Calculated properties

When extra Zn atom at an interstitial site near the amorphous HfO2/amorphous In3GaZn2O8 interface (7.0 Å into the amorphous In3GaZn2O8 from interface 2, bonded to 4 O at charge +2) is calculated with HSE06 (remark: one site in one model; shallow levels aren't counted), the stable charge across the gap of amorphous In3GaZn2O8 is 2 e.